Calculated properties

## beta-Ga2O3 [C2/m], Hf on Ga's site next to interstitial H, in its lowest form at each charge
DFT-HSE06 results
remark: the pair may not be bound; not checked against measurements
change in formation energy at a hydrostatic volume change of -1.5% (charge +2, Fermi level at the valence band top): 192 meV
change in formation energy at a hydrostatic volume change of +1.5% (charge +2, Fermi level at the valence band top): -187 meV
change in formation energy at -2% biaxial strain in the (001) plane (charge +2, Fermi level at the valence band top): 348 meV
change in formation energy at +2% biaxial strain in the (001) plane (charge +2, Fermi level at the valence band top): -144 meV
change in formation energy at -1% strain under uniaxial stress along [100] (charge +2, Fermi level at the valence band top): 32 meV
change in formation energy at +1% strain under uniaxial stress along [100] (charge +2, Fermi level at the valence band top): -27 meV